{"compound": "hexagonal MoB₂P₄", "space_group": "P6₃/mmc", "method": "r2SCAN", "E_f [eV atom⁻¹]": -0.45}